Computed values

| formula | symmetry | case | functional | result |
|---|---|---|---|---|
| TiWMoSi6 | Fmm2, #42 | - | HSE06 | density of states within about 0.2 eV of the Fermi level 0.246 states/eV per atom |
| 1T-platinum ditelluride | - | -1.6% biaxial strain in the (0001) plane | v2-sregTM | density of states within about 0.2 eV of the Fermi level 0.378 states/eV per atom; mean Fermi velocity 4.829 10⁵ m/s |
| Mg2Sc2Pt3 | R-3m, #166 | - | LDA | density of states within about 0.2 eV of the Fermi level 0.541 states/eV per atom |
| MnIn | P6/mmm, #191 | - | r²SCAN+rVV10 | density of states within about 0.2 eV of the Fermi level 0.494 states/eV per atom; spin polarisation near the Fermi level -44.17 %; largest spin moment on one atom 3.783 μB |
| InB4Sb5 | Imm2, #44 | - | r2SCAN | density of states within about 0.2 eV of the Fermi level 0.071 states/eV per atom |
| PdPtGe | F-43m, #216 | - | vdW-DF-cx | density of states within about 0.2 eV of the Fermi level 0.502 states/eV per atom; mean Fermi velocity 6.017 10⁵ m/s |
| Nb3C2 | R3m | on the lattice of Zr3C2 | v2-sregTM | density of states within about 0.2 eV of the Fermi level 0.576 states/eV per atom |
| HfZrTa2Si2 | I4mm | - | TM | density of states within about 0.2 eV of the Fermi level 0.447 states/eV per atom |
| ordered Hf0.5Ti1.5Zn | P-3m1, #164 | - | PBEsol+SOC | density of states within about 0.2 eV of the Fermi level 1.472 states/eV per atom; largest spin moment on one atom 0.367 μB; largest orbital moment on one atom, in size 0.007 μB |
| Hf2O | P-3m1, #164 | - | LDA | density of states within about 0.2 eV of the Fermi level 0.258 states/eV per atom; mean Fermi velocity 6.005 10⁵ m/s |
| TaSi | Immm | - | HSE06 | density of states within about 0.2 eV of the Fermi level 0.135 states/eV per atom |
| Si3C | C2/m, #12 | +1.5% biaxial strain in the (001) plane, other dimensions held | LDA | density of states within about 0.2 eV of the Fermi level 0.248 states/eV per atom; energy relative to the unstrained cell 4.435 meV/atom; mean in-plane stress, positive in tension 3.227 GPa |
| ordered Ni3Sb0.5As0.5 | Cmmm, #65 | - | LDA | density of states within about 0.2 eV of the Fermi level 0.858 states/eV per atom |
| La2AsSe | R-3m, #166 | - | r²SCAN+D3(BJ)-ATM | density of states within about 0.2 eV of the Fermi level 0.391 states/eV per atom; mean Fermi velocity 6.414 10⁵ m/s |
| CuInSn | P42/mmc, #131 | on the lattice of AuInSn | r²SCAN+D3(BJ)+SOC | density of states within about 0.2 eV of the Fermi level 0.360 states/eV per atom |
| ZrTiAg | P4/mmm, #123 | on the lattice of ZrTiCu | optB86b-vdW | density of states within about 0.2 eV of the Fermi level 0.598 states/eV per atom |
| ScZrRhCu | F-43m | - | HSE06 | density of states within about 0.2 eV of the Fermi level 0.570 states/eV per atom; mean Fermi velocity 4.905 10⁵ m/s |
| YMnPb | P63/mmc, #194 | - | HISS | density of states within about 0.2 eV of the Fermi level 0.439 states/eV per atom; spin polarisation near the Fermi level -31.46 %; largest spin moment on one atom 4.676 μB |
| Hf4ZrRh | P4/mmm, #123 | - | PBEsol | density of states within about 0.2 eV of the Fermi level 1.025 states/eV per atom; shear modulus (Hill average) 51.00 GPa; Young's modulus (Hill average) 134.5 GPa; elastic constant C11 203.8 GPa; elastic constant C12 81.99 GPa; elastic constant C13 101.9 GPa |
| TaHfSi | Fmmm | on the lattice of TaNbSi | r2SCAN | density of states within about 0.2 eV of the Fermi level 0.471 states/eV per atom; Drude plasma energy (mean over directions) 4.229 eV; resistivity times mean free path, ρλ (mean over directions) 14.16 10⁻¹⁶ Ω m² |
| TiPtCu2 | I4/mmm | - | OFR2 | density of states within about 0.2 eV of the Fermi level 0.659 states/eV per atom; mean Fermi velocity 3.181 10⁵ m/s |
| TaPt2SSe5 | P3m1, #156 | -1.6% biaxial strain in the (0001) plane | HSE06+D3(BJ) | density of states within about 0.2 eV of the Fermi level 0.197 states/eV per atom; energy relative to the unstrained cell 6.031 meV/atom; mean in-plane stress, positive in tension -3.103 GPa |
| ScZrCu2 | P4mm, #99 | - | HSE06 | density of states within about 0.2 eV of the Fermi level 0.740 states/eV per atom; mean Fermi velocity 3.308 10⁵ m/s; shear modulus (Hill average) 41.76 GPa; Young's modulus (Hill average) 109.5 GPa; elastic constant C11 142.7 GPa; elastic constant C12 65.78 GPa |
| Ca3Y | Pm-3m, #221 | - | HSE12 | density of states within about 0.2 eV of the Fermi level 0.652 states/eV per atom; mean Fermi velocity 6.383 10⁵ m/s |
| ε-Ag3Sn | Pmmn | +2% biaxial strain in the (001) plane, other dimensions held | HSE06 | density of states within about 0.2 eV of the Fermi level 0.214 states/eV per atom; energy relative to the unstrained cell 8.256 meV/atom; mean in-plane stress, positive in tension 3.182 GPa |
| ZrPtNiZn | I-4m2, #119 | - | optB88-vdW | density of states within about 0.2 eV of the Fermi level 0.644 states/eV per atom; mean Fermi velocity 4.557 10⁵ m/s |
| RbVSe2 | I-4m2, #119 | - | r2SCAN | density of states within about 0.2 eV of the Fermi level 0.287 states/eV per atom; mean Fermi velocity 2.886 10⁵ m/s; spin polarisation near the Fermi level 100 %; shear modulus (Hill average) 15.85 GPa; Young's modulus (Hill average) 41.00 GPa; elastic constant C11 64.59 GPa |
| L12 TaRh3 | Pm-3m | - | LDA (VWN) | density of states within about 0.2 eV of the Fermi level 0.541 states/eV per atom; mean Fermi velocity 5.281 10⁵ m/s |
| Rh3AsP | I212121, #24 | +2.4% biaxial strain in the (100) plane | HSE06 | density of states within about 0.2 eV of the Fermi level 0.334 states/eV per atom; energy relative to the unstrained cell 16.87 meV/atom; mean in-plane stress, positive in tension 7.511 GPa |
| CuZn2Ga | Pmm2, #25 | - | HSE06 | density of states within about 0.2 eV of the Fermi level 0.199 states/eV per atom; mean Fermi velocity 11.16 10⁵ m/s |
| Hf4ZnAlN2 | P-6m2, #187 | - | r2SCAN | density of states within about 0.2 eV of the Fermi level 0.286 states/eV per atom |
| Zr3MoRu2Si3 | Amm2, #38 | - | r²SCAN+D3(BJ) | density of states within about 0.2 eV of the Fermi level 0.315 states/eV per atom |